Computed values

Cu(111) coating on Ni2Si(101) / r²SCAN+rVV10 / reversible work per unit area to separate the interface into two free surfaces 3.45 J/m² / Wad (capped at 2γ_metal) 3.45 J/m² / contact angle 30 ° / interfacial separation 1.77 Å
largely disordered HfY on amorphous HfO2 with 7 O/nm² between them / DFT (r2SCAN) (remark: a learned potential made the glass; this method failed its lab check) / eWF 3.322 eV
FeCo(110) (Pm-3m) on IrF3(10-14) (R-3c) / r²SCAN+rVV10 (remark: this method failed a lab check: work of separation) / work per unit area to separate the interface into two free surfaces 3.34 J/m²
PdHg(110) (P4/mmm)/AlGaAs2(100) (P-4m2) [zincblende (110)] interface / r²SCAN+rVV10 with HSE06 band edges (remark: this method failed a lab check: a barrier's change between two metals on one substrate) / n-type SBH 1.05 eV / p-type SBH 0.70 eV
CuPd(110) coating on WO2(100) / r²SCAN+rVV10 / reversible work per unit area to separate the interface into two free surfaces 1.89 J/m² / Wad (capped at 2γ_metal) 1.89 J/m² / contact angle 92 ° / interfacial separation 1.92 Å
P3121 Te(10-10) on P21/m PbTi3O7(100) / r²SCAN+rVV10 / work per unit area to separate the interface into two free surfaces 0.29 J/m² / shortest interatomic distance across the interface 2.80 Å / interface dipole Δ 0.11 eV
amorphous Si0.8Y0.2O1.63N0.18/GaN / dielectric-dependent PBE0 (remark: a learned potential made the glass) / theoretical Eg of the dielectric 7.560 eV
Sc5Si3 on Si(001), with segregated Pt / r²SCAN with HSE06 band edges (remark: this method failed its lab check) / n-type SBH 0.23 eV / p-type SBH 0.89 eV
MoAl5 on top of AlGaN2(000-1) / r²SCAN with HSE06 band edges (remark: this method failed its lab check) / n-type SBH 1.05 eV / p-type SBH 3.14 eV
Pt3Ge(112) (I4/mcm)/SiGe(110) (F-43m) interface / r²SCAN+rVV10 with HSE06 band edges (remark: this method failed a lab check: a barrier's change between two metals on one substrate) / n-type SBH 0.65 eV / p-type SBH 0.36 eV
crystalline HfZrN2/amorphous ZrO2 interface, interfacial oxygen 2 nm⁻² / r²SCAN with HSE06 band edges (remark: a learned potential made the glass; doubtful) / p-type SBH 4.143 eV
2D heterostructure Cu2WS4/phosphorene / HSE06 with r²SCAN's spin-orbit shift / theoretical Eg(phosphorene) 1.554 eV / theoretical Eg(Cu2WS4) 2.485 eV
P63/m Si3N4(11-20) on I41/a BaMoO4(101) / r²SCAN+rVV10 / work per unit area to separate the interface into two free surfaces 2.22 J/m² / shortest interatomic distance across the interface 1.63 Å / interface dipole Δ 2.27 eV
crystalline W3Al on amorphous ZrO2 with 4.5 O/nm² between them / r²SCAN with HSE06 band edges (remark: a learned potential made the glass; doubtful) / p-type SBH 3.888 eV
Ca4Bi2O(001) (I4/mmm) on AlP(100) (F-43m) / r²SCAN+rVV10 / work per unit area to separate the interface into two free surfaces 0.96 J/m² / shortest interatomic distance across the interface 2.69 Å / interface dipole Δ -0.85 eV
RhSi(100) (P213) on In2O3(100) (Ia-3) / r²SCAN+rVV10 / shortest interatomic distance across the interface 1.62 Å
Ir3Ta/amorphous HfO2 interface / DFT (r2SCAN) (remark: a learned potential made the glass; this method failed a lab check: effective work function on HfO₂) / eWF 4.394 eV
Cu3Au(111) coating on VB(101) / r²SCAN+rVV10 / reversible work per unit area to separate the interface into two free surfaces 3.42 J/m² / Wad (capped at 2γ_metal) 3.26 J/m² / contact angle 0 ° / interfacial separation 1.61 Å
Pnma YAlO3(001) on Im-3m Mo(110) / r²SCAN+rVV10 (remark: an idealized interface; this method failed its lab check) / inverse interfacial capacitance density in the static limit -0.5 m²/F / relaxed-ion equivalent oxide thickness change ΔEOT -0.2 Å
C(100) (Fd-3m)/Cs2Se3(010) (Cmc21) stack / r²SCAN+rVV10 with HSE06 band edges / hole barrier from C into Cs2Se3 -1.35 eV / electron barrier from Cs2Se3 into C 2.32 eV
Ta2C(10-10) (P-3m1) on AgCd2GaS4(100) (Pmn21) / r²SCAN+rVV10 (remark: this method failed a lab check: work of separation) / work per unit area to separate the interface into two free surfaces 2.86 J/m²
FeNi3(110) (Pm-3m)/LaLuO3(001) (Pnma) interface / r²SCAN+rVV10 with HSE06 band edges (remark: this method failed a lab check: a barrier's change between two metals on one substrate) / n-type SBH 3.01 eV / p-type SBH 3.54 eV
crystalline IrNi/amorphous HfSiO4 interface, interfacial oxygen 7 nm⁻² / r²SCAN with HSE06 band edges (remark: a learned potential made the glass; doubtful) / p-type SBH 2.534 eV
Rh(111) on MgO(001) (rock salt structure) / r²SCAN+rVV10 with HSE06 band edges / n-type SBH 3.85 eV